Computed values

At the DD-PBE0 on r2SCAN+rVV10 geometries level, PbTiO3 crystallized in a perovskite lattice ((001) film, -1% epitaxial strain, P4mm structure) (remark: not checked against measurements; functionals give different space groups) shows a theoretical energy gap of 2.77 eV.
According to DD-PBE0 on r2SCAN+rVV10 geometries, rutile TiO2 with 1 Al for Ti and 1 F for O in 8 formula units (lowest arrangement found, stress-free, space group Cm) (remark: not checked against measurements) has a theoretical energy gap of 3.45 eV.
At the HSE06 level, La–Al co-doped polar o-phase Hf0.5Zr0.5O2 (Pca2_1) with La on 6.25% and Al on 6.25% of cation sites, compensated by vacancies on 3.12% of O sites (no applied stress, one SQS realization with cell contents Hf14Zr14La2Al2O62) (remark: not checked against measurements; the polar phase is strongly distorted) shows a theoretical energy gap (counting any defect levels) of 5.23 eV.
According to HSE06 on r2SCAN+rVV10 geometries, vacancy-compensated Be-doped wurtzite Al0.67Sc0.33N (Be on 12.5% of cation sites, vacancies on 4.17% of N sites) (no applied stress, one SQS realization with cell contents Al26Sc16Be6N46) (remark: this method missed its lab check) has a theoretical energy gap (counting any defect levels) of 2.48 eV.
At the PBEsol with spin-orbit coupling level, an NbOI2-type monolayer of NbOBr2 (at +2% biaxial strain, relaxed from a polar start) (remark: not checked against measurements) shows a theoretical energy gap of 0.89 eV.
At the HSE06 on r2SCAN+rVV10 geometries level, layered hexagonal GaN alloyed with Sc (8.33% of the cation sublattice), flat layers imposed (-1% biaxial strain relative to the wurtzite phase's (0001) plane, one Ga44Sc4N48 SQS cell) (remark: this method missed its lab check) shows a theoretical energy gap (counting any defect levels) of 3.46 eV.
According to HSE06 on r2SCAN+rVV10 geometries, polar orthorhombic (Pca21) ZrO2 with Sc on 12.5% of the cation sites and Ta on 12.5% of the cation sites (stress-free, one quasi-random Zr24Sc4Ta4O64 cell, uniform polarization reversal with the polar and spacer layers swapping roles) (remark: another path to the same state is lower) has a theoretical energy gap (at the transition state) of 5.67 eV.
At the HSE06 level, cation-deficient wurtzite ZnO with 2.08% of cation sites vacant to compensate La on 4.17% of cation sites (no applied stress, one SQS realization with cell contents Zn45La2O48) (remark: this method missed its lab check) shows a theoretical energy gap (counting any defect levels) of 2.66 eV.
According to PBEsol, t-phase Hf0.5Zr0.5O2 (space group P42/nmc) with 12.5 cation% Lu and 12.5 cation% Nb (no applied stress, one SQS realization with cell contents Hf12Zr12Lu4Nb4O64) (remark: not checked against measurements) has a theoretical energy gap (counting any defect levels) of 3.12 eV.
According to LDA, B3-type Al0.83Sc0.17N with Ga at 33.3% cation-site occupancy (no applied stress, one SQS realization with cell contents Al24Ga16Sc8N48) (remark: the same calculation in HSE06 missed its lab check) has a theoretical energy gap (counting any defect levels) of 3.10 eV.
According to r2SCAN, Al,V-codoped polar orthorhombic HfO2 (Pca2₁) with 3.12% Al and 3.12% V on the cation sites (no applied stress, one SQS realization with cell contents Hf30AlVO64) (remark: not checked against measurements) has a theoretical energy gap (counting any defect levels) of 1.97 eV.
At the HSE06 on r2SCAN+rVV10 geometries level, Hf0.5Zr0.5O2 (polar orthorhombic, No. 29) doped with Al on 12.5% of cation sites and F on 6.25% of anion sites (0 GPa, one Hf14Zr14Al4O60F4 quasirandom supercell, lowest of the unconstrained ferroelectric switching paths found, 32 formula units) (remark: a more distorted form of the stress-free polar phase is lower) shows a theoretical energy gap (at the transition state) of 5.65 eV.
According to HSE06 on r2SCAN+rVV10 geometries, polar orthorhombic ZrO2 (space group Pca2₁) ((111) film biaxially strained by +2%, P reversal in 32 f.u., lowest path found, path unconstrained) has a theoretical energy gap (at the transition state) of 5.80 eV.
At the r2SCAN+rVV10 level, Mg and Ta co-doped wurtzite AlN (33.3% and 16.7% of cation sites, respectively) (no applied stress, one SQS realization with cell contents Al24Mg16Ta8N48) (remark: the same calculation in HSE06 missed its lab check) shows a theoretical energy gap (counting any defect levels) of 1.82 eV.
At the HSE06 on r2SCAN+rVV10 geometries level, the 180° domain wall on (100) in polar orthorhombic (Pca21) HfO2 (with the tetragonal pattern kept and the polar layers shifted by half a cell, strained across the polar axis by 0% along a and +1.5% along b) (remark: not checked against measurements) shows a theoretical energy gap (of a single domain, on the supercell's k-mesh) of 6.08 eV, a theoretical energy gap (with the walls, on the supercell's k-mesh) of 6.00 eV, a VBM shift relative to a single domain of 0.00 eV and a CBM relative to the single-domain CBM of -0.09 eV.
According to LDA, Y–Ti co-doped polar o-phase ZrO2 (Pca2_1) with Y on 12.5% and Ti on 6.25% of cation sites, compensated by vacancies on 3.12% of O sites (no applied stress, one SQS realization with cell contents Zr26Y4Ti2O62) (remark: not checked against measurements; the polar phase is strongly distorted) has a theoretical energy gap (counting any defect levels) of 3.01 eV.
According to PBEsol, rutile-structured TiO2 with 1 lead substituted for titanium and 1 missing oxygen atom per 16 formula units (minimum-energy configuration among those examined, no residual stress, sp. gr. Cm) (remark: not checked against measurements; the rutile cell is partly reconstructed; the rutile cell can't hold a distortion that may lower it) has a theoretical energy gap of 2.05 eV.
According to HSE06 on r2SCAN+rVV10 geometries, the 180° polarization domain wall on (31-40) in wurtzite-structure CuI (IDB* model, kink interval 3½ cells, step mechanism: kink motion, biaxial strain (in the plane perpendicular to the polarization axis): -3%) (remark: not checked against measurements; small changes of the gap are unreliable) has a theoretical energy gap (of a single domain, on the supercell's k-mesh) of 2.61 eV, a theoretical energy gap (with the walls, on the supercell's k-mesh) of 2.54 eV, a VBM shift relative to a single domain of -0.04 eV and a CBM relative to the single-domain CBM of -0.11 eV.
At the HSE06 on r2SCAN+rVV10 geometries level, Mg-substituted polar orthorhombic Hf0.5Zr0.5O2 with Mg on 3.12% of cation sites and 1.56% of the O sites vacant to compensate it ((111) layer under equibiaxial strain of 0%, one Zr16Hf15MgO63 special quasi-random cell, domain-wall-free switching through Pbcm with oxygen displaced across the cation layers) shows a theoretical energy gap (at the transition state) of 5.03 eV.
At the HSE06 on r2SCAN+rVV10 geometries level, HfO2 (polar orthorhombic, No. 29) doped with Nb on 6.25% of cation sites and N on 3.12% of anion sites (fully relaxed at zero stress, one Hf30Nb2O62N2 special quasirandom structure, uniform switching path that exchanges the polar and spacer layers) shows a theoretical energy gap (at the transition state) of 4.87 eV.
According to r2SCAN+rVV10, an antiparallel bilayer of HfSe2 in AbC AcB stacking (under a vertical pressure of 8 GPa, sites lettered from the bottom, anions in capitals) (remark: not checked against measurements) has a theoretical energy gap of 0.90 eV.
According to HSE06 on r2SCAN+rVV10 geometries, GaN (wurtzite), In content 33.3% of cation sites (film orientation (0001), -2% biaxial strain, Ga32In16N48 simulation cell, one quasi-random structure) (remark: this method missed its lab check) has a theoretical energy gap (counting any defect levels) of 2.14 eV.
At the r2SCAN level, O-deficient Si-doped monoclinic HfO2 (P21/c), 6.25% of cations replaced by Si and 3.12% of O sites vacant without charge compensation (no applied stress, one SQS realization with cell contents Hf30Si2O62) (remark: not checked against measurements) shows a theoretical energy gap (counting any defect levels) of 2.48 eV.
At the PBEsol level, B1-phase AlN with Zn occupying 4.17% and Si occupying 4.17% of cation sites (no applied stress, one SQS realization with cell contents Al44Zn2Si2N48) (remark: the same calculation in HSE06 missed its lab check) shows a theoretical energy gap (counting any defect levels) of 3.59 eV.